crystal & space group & theory & result \\
\hline
Ni$_{10}$HfY & Pmmm & r2SCAN meta-GGA & Ni–Ni nearest-neighbor distance 2.34 Å; closest Hf–Ni contact distance 2.67 Å; closest Y–Ni contact distance 2.79 Å \\
Ru$_{3}$Tm$_{2}$Ge$_{5}$ & Ibam & r2SCAN meta-GGA & closest Ru–Ge contact distance 2.39 Å; closest Tm–Ge contact distance 2.97 Å \\
AuPt$_{2}$Mg & P4/mmm & r2SCAN meta-GGA & mean net atomic charge of Mg from Bader analysis 1.66 e; mean net atomic charge of Pt from Bader analysis -0.61 e; mean net atomic charge of Au from Bader analysis -0.43 e \\
CrAgSrF$_{6}$ & P2$_{1}$/c & r2SCAN+U & m$_{e}$* 1.00 m_e \\
VKBrCl$_{4}$ & C2/m & HSE06 hybrid DFT & largest unsigned sphere-projected magnetic moment among vanadium sites 0.92 Bohr magnetons \\
Pt$_{3}$W & Pmmn & r2SCAN meta-GGA & shear elastic modulus 112 GPa; modulus of elasticity 300 GPa; Poisson's ratio 0.34; crystallographic density D$_{x}$ 21 g/cm3; inverse volume compressibility 307 GPa; elastic anisotropy (universal index) 0.47 \\
Ga$_{2}$Ba$_{3}$Sb$_{4}$ & C2/c & HSE06 hybrid DFT & calculated smallest direct gap 0.90 eV; calculated energy gap including spin-orbit interaction 0.66 eV; calculated smallest same-k valence-to-conduction gap with SOC 0.79 eV \\
CrNbTe4 & P2/m & r2SCAN+rVV10 & Cr 3d electron count per atom (filled states) 5.0; E$_{F}$-referenced center of mass of the occupied Cr 3d partial DOS -2.30 eV; Nb 4d electron count per atom (filled states) 4.2; E$_{F}$-referenced center of mass of the occupied Nb 4d partial DOS -2.89 eV; Te 5s electron count per atom (filled states) 1.8; E$_{F}$-referenced center of mass of the occupied Te 5s partial DOS -11.33 eV \\
Mo$_{6}$TaHf & Amm2 & r2SCAN meta-GGA & ε″ (interband, 3 eV) 20; ε″ (interband, 5 eV) 16 \\
BiTiHf & Pnma & r2SCAN meta-GGA & Ti-projected spin moment magnitude from a calculation with spin-orbit coupling 0.59 Bohr magnetons \\
W$_{3}$VNb$_{4}$ & Pmmn & r2SCAN meta-GGA & DOS(E$_{F}$) 0.88 per eV per atom \\
Zr6RhPt & R-3 & r2SCAN meta-GGA & orbital-resolved DOS at E$_{F}$ for Zr 4d (eV⁻¹ per Zr atom) 1.13; orbital-resolved DOS at E$_{F}$ for Rh 4d (eV⁻¹ per Rh atom) 0.52; orbital-resolved DOS at E$_{F}$ for Pt 5d (eV⁻¹ per Pt atom) 0.25 \\